DFT results

Compound	Space group	Case	Method	Result
TcFeAl2(311) surface	Fm-3m, No. 225	-	r²SCAN	surface energy γ 2.30 J m⁻²
KSn2Sb2	R-3m, No. 166	-	rev-vdW-DF2	magnetic moment per atom 0.00 μB per atom
Y12ScMg45	R3m	-	r²SCAN	ΔHf -0.07 eV/atom
HfMo2(100) surface	Fd-3m, No. 227	-	r²SCAN	surface energy γ 3.05 J m⁻²
Sc5Ni3	P6_3/mcm, No. 193	-	GGA-PBEsol	volume per atom 17.4 Å3/atom
Ba6ZnSnO2	Imm2, No. 44	-	r²SCAN	ΔHf -1.38 eV/atom
InAs3O9	P-1	-	r²SCAN	volume per atom 16.9 Å3/atom
Ba7PbCu4Ir4O24	P2	-	r²SCAN+U	shear modulus of elasticity 53 GPa; E 138 GPa
BiIn2O3F3	P-1	-	G0W0@r²SCAN (with r²SCAN's spin-orbit coupling added)	computed lowest direct G₀W₀ quasiparticle gap including SOC 4.08 eV; lowest direct bandgap relative to the fundamental bandgap (one-shot GW with spin-orbit interaction) 0.22 eV
AcRu2Ge2	P4/nmm	(101) surface	r²SCAN	vacuum work function 3.10 eV
Co2NiPt	P4/mmm, No. 123	-	r²SCAN	ΔHf -0.01 eV/atom
NaWO3	Im-3, No. 204	neutral vacancy on the O sublattice, oxygen-rich environment	r²SCAN	formation energy E_f 6.33 eV